Computed values

compound, system, method, remark, result
bare β-Si3N4 (0001) surface, "Si atom (in SiH3; bonded to 3 H, and to N of the surface) of reacted Si2H6 (split into SiH2 (on N and Si), H (on Si) and SiH3 (on N and Si)), coverage 0.67 per nm²", r2SCAN+rVV10, "the surface is metastable, as it has a lower form; other products may be lower", minimum Si–H bond length 1.47 Å; max. Si-H bond distance 1.60 Å; interatomic distance of the Si-N bond (adsorbate to substrate) 1.70 Å; perpendicular height above the outermost heavy atom of the adsorbate-free substrate 1.2 Å
bare anatase TiO2(101), "Si atom (in H2ISi; bonded to 2 H and I, and to O of the surface) of reacted SiH2I2 (split into H2ISi (on O and Ti) and I (on Ti)), coverage 0.86 per nm²", r2SCAN+rVV10, other products may be lower, minimum Si–H bond length 1.47 Å; max. Si-H bond distance 1.49 Å; length of the Si–I bond 2.48 Å; interatomic distance of the Si-O bond (adsorbate to substrate) 1.63 Å; perpendicular height above the outermost heavy atom of the adsorbate-free substrate 1.5 Å
bare TiN(100), "Si atom (in H2ISi; bonded to 2 H and I, and to Ti of the surface) of the adsorbed product of the step SiH2I2 → SiH2I* + I*, coverage 0.86 per nm²", r2SCAN+rVV10, the program warned about the relaxation's electronic state; the product may have lower forms, minimum Si–H bond length 1.49 Å; max. Si-H bond distance 1.55 Å; length of the Si–I bond 2.62 Å; interatomic distance of the Si-Ti bond (adsorbate to substrate) 2.64 Å; perpendicular height above the outermost heavy atom of the adsorbate-free substrate 2.4 Å
Mo(110) (clean surface), "Si atom (in C4H11NSi; bonded to 2 H and N, and to 3 Mo of the surface) of reacted SiH3(NEt2) (split into C4H11NSi (on Mo) and 2 × H (on Mo)), coverage 0.89 per nm²", r2SCAN+rVV10, other products may be lower, minimum Si–H bond length 1.49 Å; max. Si-H bond distance 1.63 Å; length of the Si–N bond 1.85 Å; shortest adsorbate–surface Si–Mo distance 2.50 Å; maximum Si–Mo bond distance to the substrate 2.71 Å; perpendicular height above the outermost heavy atom of the adsorbate-free substrate 2.1 Å
"Ru(0001), with a quarter layer of O in hcp hollows (2×2)", "Si atom (bonded to 3 H and N, and to Ru of the surface) of intact adsorbed SiH3(NEt2), coverage 0.99 per nm²", r2SCAN+rVV10, "at best metastable, as a reacted form is lower", minimum Si–H bond length 1.48 Å; max. Si-H bond distance 1.62 Å; length of the Si–N bond 1.70 Å; interatomic distance of the Si-Ru bond (adsorbate to substrate) 2.90 Å; perpendicular height above the outermost heavy atom of the adsorbate-free substrate 1.7 Å